DFT results

r²SCAN+rVV10 run on clean (0001) surface of ruthenium, reaction RuCpEt(CO)2 → C9H9O2Ru* + H* (by C-H scission; RuCpEt(CO)2 = dicarbonyl(cyclopentadienyl)(ethyl)ruthenium) at a full inhibitor layer of butanethiol (bound by BuSH → C4H9S* + ½ H2; 5.7 per nm²), less one molecule per cell,, supercell area of 1.57 nm² (remark: not checked against measurements; an unconfirmed saddle) finished: energy of the transition state with respect to the separated reactants = 0.73 eV, reaction barrier from the adsorbed state = 1.33 eV, shift of the transition-state energy by the inhibitor, inhibited less uninhibited surface, each at its best site = 3.77 eV
ωB97M-V/SMD//B3LYP-D4 run on aqueous SiH(GeH3)(SiH3)-GeH3 + HF reaction (Si–Ge cleavage, SiGe cluster model), 3 additional explicit H₂O, etchant at 1 mol L⁻¹, alternative pathway (associative) rather than the lowest found (remark: this method missed its lab check; ωB97M-V's barriers for Ge and SiGe are far above those from measured etch rates) finished: free energy of activation ΔG_act (25 °C, max. rise from reactants or any prior minimum) = 105.2 kJ/mol
HSE06 (relaxed in HSE06) run on oxygen vacancy (V_O) in amorphous indium gallium oxide with In:Ga = 1:5, N = 180 atoms, sample 7 (remark: a learned potential made the glass; not checked against measurements; the RPA puts such levels lower in energy) finished: depth of the thermodynamic transition level ε(+2/0) below the CBM, using the most stable site for each charge = 0.05 eV
r²SCAN+rVV10 run on Cu native-oxide surrogate, Cu2O(100) with 5.6 bridging OH per square nanometer, reaction O-H* + Hf(NMe2)4 → O-Hf(NMe2)3* + HNMe2 (Hf(NMe2)4 = tetrakis(dimethylamido)hafnium) at a full inhibitor layer of bis(dimethylamino)dimethylsilane (bound by SiMe2(NMe2)2 + H* → SiC4H12N* + C2H7N; 1.4 per nm²), supercell area of 1.43 nm² (remark: an unconfirmed saddle) finished: H–N distance between the reacting atoms in the transition state = 1.74 Å, Hf–O distance between the reacting atoms in the transition state = 2.86 Å, O–H distance between the reacting atoms in the transition state = 1.01 Å, Hf–N distance between the reacting atoms in the transition state = 2.15 Å
HSE06-D3(BJ)//r²SCAN+rVV10 run on non-crystalline Ta2O5 with 4.7 surface OH groups per square nanometer, reaction O-H* + Hf(NMe2)4 → O-Hf(NMe2)3* + HNMe2 (Hf(NMe2)4 = tetrakis(dimethylamido)hafnium) at a full inhibitor layer of acetic acid (bound by AcOH + OH* → C2H3O2* + H2O; 3.9 per nm²), less one molecule per cell,, supercell area of 1.27 nm² (remark: not checked against measurements; one patch of a glass that a learned potential made; the slab has a lower form) finished: energy of the adsorbed products relative to the separated reactants = -2.29 eV
r²SCAN + spin-orbit coupling + Boltzmann transport run on L21 AgAuZn2 (remark: the same calculation in r2SCAN missed its lab check) finished: ρph(295 K) = 7.11 μΩ·cm, ρph(373 K) = 9.03 μΩ·cm, ρph(673 K) = 16.4 μΩ·cm
a collision-limit estimate on r²SCAN-D4//PBE0-D3(BJ) run on the gas-phase reaction TiCl3Br → TiCl2Br + Cl (remark: not checked against measurements) finished: log10 of the upper limit to the high-pressure-limit rate constant (s⁻¹) at 200 °C = -27.2, log10 of the upper limit to the high-pressure-limit rate constant (s⁻¹) at 300 °C = -19.5, log10 of the upper limit to the high-pressure-limit rate constant (s⁻¹) at 400 °C = -14.0
r²SCAN with HSE06 band edges run on HfZrO4 [Cmmm], Na interstitial defect, best-case growth conditions for incorporation, μ_Na = -0.13 eV with the elemental standard state as zero (remark: a lower state may be missing; the host itself is unstable; the chemical potentials are unsure; not checked against measurements) finished: E_f(q = +1, EF = E_VBM) = -2.31 eV, defect formation energy with EF halfway between the VBM and CBM = 0.33 eV
B2GP-PLYP-D3(BJ)//ωB97X-D3(BJ) run on the gas-phase dissociation AlCl(NHMe) → Al(NHMe) + Cl (remark: not checked against measurements) finished: bond dissociation energy at 0 K = 3.36 eV
HSE06 on r²SCAN geometries run on amorphous In-Ga-Zn oxide (In:Ga:Zn = 2:2:1), metal atom (of those within 4 Å) whose 1s level changes most at interstitial H (charge +1) (remark: such values missed their lab check; a learned potential made the glass; some sites include a lasting rearrangement of the glass) finished: mean absolute ⁶⁷Zn NQCC (C_Q) across 10 sites where that atom is Zn = 23.7 MHz, min abs(C_Q) of ⁶⁷Zn over 10 sites where the atom is Zn = 13.1 MHz, largest absolute ⁶⁷Zn quadrupole coupling constant C_Q among 10 sites occupied by Zn = 34.7 MHz, 1σ spread in the magnitude of C_Q(⁶⁷Zn) across 10 Zn sites = 6.1 MHz, absolute ⁷¹Ga C_Q (mean of 11 sites where that metal is Ga) = 22.4 MHz, minimum absolute ⁷¹Ga quadrupolar coupling constant C_Q among 11 sites where that atom is Ga = 13.1 MHz
LAK on r²SCAN geometries run on amorphous InGaZnO4 (cooled at 270 K/ps), O atom (bonded to 1 In, 2 Ga and 1 Zn; 2.90 Å from the defect) at an O vacancy (charge 0; the missing O was bonded to 2 In and 1 Ga; nearest metals Ga at 1.7 Å, In at 2.0 Å, In at 2.5 Å, Zn at 2.9 Å and In at 3.0 Å) (remark: such values missed their lab check; a learned potential made the glass) finished: ¹⁷O quadrupole coupling constant (C_Q) = 2.86 MHz
ωB97M-V//r²SCAN+rVV10 run on amorphous AlOF, reaction Al* + 3 F* + 2 Ga(NMe2)3(g) → Al vacancy + AlF(NMe2)2(g) + 2 GaF(NMe2)2(g) at a top Al atom (originally bonded to 4 F and 2 O), in a rebuilt form of the surface, 1.39 nm² cell (remark: r2SCAN+rVV10 missed its lab check on which materials etch; one site of one small amorphous model) finished: overall reaction energy, normalised to the number of atoms removed = 5.95 eV
collision theory for hard spheres 5 Å across run on Ga(CH3)3 + AlI3 → Ga(CH3)2I + Al(CH3)I2 (gas-phase ligand exchange) (remark: not checked against measurements; no saddle was found, and the real rate may be far lower) finished: base-10 logarithm of an upper limit to the limiting high-pressure rate constant k∞ in cm³ molecule⁻¹ s⁻¹ at 100 °C = -9.6, base-10 logarithm of an upper limit to the limiting high-pressure rate constant k∞ in cm³ molecule⁻¹ s⁻¹ at 200 °C = -9.6, base-10 logarithm of an upper limit to the limiting high-pressure rate constant k∞ in cm³ molecule⁻¹ s⁻¹ at 300 °C = -9.5, base-10 logarithm of an upper limit to the limiting high-pressure rate constant k∞ in cm³ molecule⁻¹ s⁻¹ at 400 °C = -9.5
rev-vdW-DF2//r²SCAN+rVV10 run on β-Si3N4(0001) terminated with 6.0 NH2 and 6.0 NH groups per nm², reaction N-H* + SiH(NMe2)3 → N-SiH(NMe2)2* + HNMe2 (first ligand exchange), surface supercell of 1.50 nm² (remark: not checked against measurements) finished: reactant adsorption energy (negative if bound) = -0.54 eV, overall reaction energy, from separated reactants to separated products = -0.40 eV, ΔE_rxn from the separated reactants to the adsorbed products, prior to desorption = -0.74 eV, E_des of the gaseous product = 0.34 eV
HSE06 ΔSCF on r²SCAN+rVV10 geometries run on amorphous Al2O3 with 7.2 OH per nm², O atom (bonded to O and Al of the surface) of reacted atomic O (turned into HO2 (with OH from the slab, on Al)), coverage 0.90 per nm² (remark: one small patch, and a learned potential made the glass; the surface is metastable, as it has a lower form; other products may be lower; less sure, as electrons probably drifted into a level that the hole pulls down) finished: oxygen 1s ionisation energy referred to the adsorbate-free surface's vacuum level after calibration against a single measured line = 537.39 eV, O 1s core-level shift with respect to the substrate line = 1.39 eV
ωB97M-V//r²SCAN+rVV10 run on non-crystalline HfO2 with 6.7 surface OH groups per square nanometer, reaction O-[C4H12NSi]* + HfCp(NMe2)3 → O-Hf(C5H5)(NMe2)2* + [C4H12NSi]NMe2 (HfCp(NMe2)3 = (cyclopentadienyl)tris(dimethylamido)hafnium) at a full inhibitor layer of bis(dimethylamino)dimethylsilane (bound by SiMe2(NMe2)2 + H* → SiC4H12N* + C2H7N; 1.7 per nm²), supercell area of 1.19 nm² (remark: not checked against measurements; one patch of a glass that a learned potential made; other bonds change too) finished: energy of the adsorbed products relative to the separated reactants = -0.56 eV, energy of the separated products relative to the separated reactants = -0.08 eV
r²SCAN+rVV10 run on wurtzite GaN with La on 33.3% of the cation sites, (0001) film at +2% biaxial strain, one quasi-random Ga32La16N48 cell (remark: not checked against measurements) finished: unit-cell parameter a = 3.500 Å, c lattice parameter = 5.411 Å
DD-PBE0 run on H interstitial in an amorphous In-Zn mixed oxide (In:Zn = 2:1 by moles of metal) (remark: a learned potential made the glass; not checked against measurements; some of its traps are shallow in r2SCAN, and may ionise in a larger cell) finished: standard deviation over sites of the Fermi level at which charge states +1 and -1 have equal formation energy = 0.26 eV, site-to-site variation (standard deviation) of the +1/-1 level, after any energetically favorable hop at each charge = 0.25 eV, intersite standard deviation of the (+1/-1) level position (hydride centres only in the -1 state) = 0.23 eV
r²SCAN-D4/SMD//B3LYP-D4 run on the aqueous cleavage of the Si-N bond of Si(NHSiH3)2(NH2)-NH2 (a cluster model of silicon nitride) by water (helped by H2PO4⁻), 3 further explicit waters, etchant at 1 mol/L, associative path (remark: this method missed its lab check) finished: Gibbs energy ΔG at 25 °C of the third intermediate (an adduct) referenced to infinitely separated reactants = -5.8 kJ/mol, ΔG_IM4 relative to the sum of the isolated reactants (adduct, T = 25 °C) = -23.3 kJ/mol, ΔG(TS5, Si-O breaking) at 25 °C relative to separated reactants = 21.4 kJ/mol, G(fifth intermediate, adduct) − G(separated reactants) at 25 °C = -24.3 kJ/mol, TS6 Gibbs energy vs. free reactants (Si-N bond rupture, 25 °C) = -5.8 kJ/mol, relative free energy of the product complex (PC) at 25 °C, with the sum of the isolated reactants set to zero = -66.2 kJ/mol
r2SCAN meta-GGA run on gallium zinc oxide (amorphous, 1 Ga per 1 Zn), Zn atom (bonded to 4 O; 2.48 Å from the defect) at an O vacancy (charge 0; the missing O was bonded to 1 Ga and 3 Zn; nearest metals Zn at 1.5 Å, Ga at 1.7 Å, Zn at 1.8 Å, Zn at 2.5 Å and Ga at 3.3 Å) (remark: not checked against measurements; a learned potential made the glass; with the core hole its sign may differ) finished: initial-state Zn 1s core-level binding energy shift relative to the Zn average in the defect-free film = 0.49 eV, initial-state Zn 1s core-level binding energy shift relative to the same atom in the defect-free structure = 0.11 eV
RPBE//rev-vdW-DF2 run on the reaction Al(N(CH3)2)(acac)* → Al(acac)* + N(CH3)2* on Al/Sc-terminated Al3Sc(111), acac: acetylacetonate (remark: this method puts whole depositions too far uphill) finished: ΔE_rxn (species adsorbed separately) = 0.26 eV
ωB97M-V//PBE0-D3(BJ) run on gas-phase reaction SiMe3(nPr) → SiHMe3 + propene (remark: not checked against measurements) finished: enthalpy of activation at 298 K (one step) = 357.4 kJ/mol, one-step free-energy barrier, ΔG‡, at T = 298 K and p = 1 bar = 358 kJ/mol, one-step free-energy barrier, ΔG‡, at T = 500 K and p = 1 bar = 358 kJ/mol, one-step free-energy barrier, ΔG‡, at T = 700 K and p = 1 bar = 358 kJ/mol
HSE06 hybrid DFT run on wurtzite-type GaN substituted with calcium on 6.25% of the cation sites and compensating nitrogen vacancies on 2.08% of the nitrogen sites, fully relaxed, single Ga45Ca3N47 SQS, single domain (remark: not checked against measurements) finished: piezoelectric stress coefficient e33 = 1.03 C/m2, piezoelectric stress coefficient e31 = -0.41 C/m2, piezoelectric stress coefficient e15 = -0.29 C/m2, e31,eff of a substrate-clamped thin film = -0.70 C/m2
DFT (PBEsol) run on Mo3Al [Pm-3n], Cl interstitial defect (remark: not checked against measurements) finished: defect formation energy relative to the lowest-energy Cl site at the Mo-rich limit where a native defect becomes spontaneous = 3.49 eV, defect formation energy relative to the lowest-energy Cl site at the Al-rich limit where a native defect becomes spontaneous = 2.94 eV, formation energy above that of the most favorable Cl site, for chemical potentials at the middle of their allowed range = 2.60 eV